Crystal & Functional & Remark & Work of separation [J/m²] & Work of adhesion (at most twice the metal's surface energy) [J/m²] & Contact angle [degrees] \\
\hline
film of Ag(111) on scheelite-type BaWO$_4$(101) & r2SCAN+rVV10 & this method failed a lab check: a work of adhesion's change between two substrates & 0.43 & 0.43 & 131 \\